First-principles data

With PBEsol, we obtain for IrCoTi2Sb2 in P-4m2, No. 115 a mixing enthalpy with respect to F-43m TiCoSb and F-43m TiIrSb of 18.80 meV atom⁻¹.